DFT results

niobium iron antimonide (NbFeSb) (F-43m)
functional: r2SCAN0
spin magnetic moment of Nb: 1.24 μB
spin magnetic moment of Fe: 2.07 μB